First-principles data

compound & space group & theory & result \\
\hline
Cs$_{2}$Pb$_{2}$S$_{3}$ & P2$_{1}$/c, No. 14 & r²SCAN+rVV10 & average electron effective mass 0.45 m0 \\
HfZr2Sn & P4/mmm & DFT (r2SCAN) & interband part of Im ε(ω) at a photon energy of 0.5 eV 70; interband part of Im ε(ω) at a photon energy of 0.75 eV 55; interband part of Im ε(ω) at a photon energy of 1 eV 43; interband part of Im ε(ω) at a photon energy of 1.25 eV 38; interband part of Im ε(ω) at a photon energy of 1.5 eV 29; interband part of Im ε(ω) at a photon energy of 2 eV 12 \\
Ce4PaS10 & I4/m & hybrid DFT (HSE06) & maximum absolute local magnetic moment on Ce (atomic-sphere integration) 0.96 μ_B \\
Bi$_{2}$BrClO$_{2}$ & P4mm, No. 99 & r²SCAN shifted to the HSE06 gap + spin-orbit coupling & static refractive index n(0) 2.47; optical permittivity ε$_{opt}$ 6.08; refractive index n (λ = 589 nm) 2.61; static electronic birefringence 0.215; refractive-index anisotropy at 589 nm 0.252; Abbe number 14 \\
Ca$_{2}$GaO$_{6}$V & P2$_{1}$/c, No. 14 & DFT (r2SCAN) & rigidity modulus 101 GPa; Young's modulus of elasticity 258 GPa; Poisson's ratio 0.27; ρ$_{calc}$ 4.62 g/cm³; incompressibility K 190 GPa; universal anisotropy index A^U 0.09 \\
C$_{6}$H$_{4}$BrN$_{3}$O$_{4}$ & P2$_{1}$/c, No. 14 & r²SCAN+rVV10 & distance to the convex hull 548 meV per atom; E$_{coh}$ 4.72 eV/atom; ρ$_{calc}$ 2.19 g/cm³ \\
SiTa$_{2}$Zr & Cmcm, No. 63 & DFT (r2SCAN) & DOS at the Fermi level 0.55 per eV per atom \\
ZrMo2O8 & C2/m & r²SCAN+rVV10 & Pugh's ductility index (B/G) 1.13; longitudinal sound velocity 3.95 km s⁻¹; v$_{t}$ 2.52 km s⁻¹; average sound velocity 2.77 km s⁻¹; Debye characteristic temperature 340 K; κ$_{ph}$,min 0.85 W/(m·K) \\
BiSb$_{3}$Y$_{4}$ & Pm$\bar{3}$m, No. 221 & r²SCAN+rVV10 & elastic stiffness C11 157 GPa; elastic stiffness C12 18.4 GPa; elastic stiffness C44 27.5 GPa \\
AlN$_{3}$Sr$_{3}$ & P6$_{3}$/m, No. 176 & DFT (r2SCAN) & average Bader volume per Sr atom 19.7 Å³; average Bader volume per Al atom 6.5 Å³; average Bader volume per N atom 23.0 Å³ \\
Sb$_{2}$Sc$_{5}$ & Cmcm, No. 63 & DFT (r2SCAN) & free-carrier plasma frequency 2.36 eV; root-mean-square Fermi velocity 2.37 ×10⁵ m/s; figure of merit ρ$_{0λ}$ 22.6 ×10⁻¹⁶ Ω m²; lowest plasma frequency ω$_{p}$ 0.92 eV; maximum plasma energy ħω_p 2.86 eV; ρλ along the most favorable axis 15.3 ×10⁻¹⁶ Ω m² \\
C$_{4}$H$_{12}$N$_{6}$NiS$_{2}$ & P2$_{1}$/c, No. 14 & r²SCAN+rVV10 & Ni 3d PDOS per atom integrated over occupied states 8.7; mean energy of the filled nickel 3d states measured from the valence band edge -1.15 eV; C 2p PDOS per atom integrated over occupied states 2.5; mean energy of the filled carbon 2p states measured from the valence band edge -6.27 eV; N 2p PDOS per atom integrated over occupied states 3.6; mean energy of the filled nitrogen 2p states measured from the valence band edge -5.85 eV \\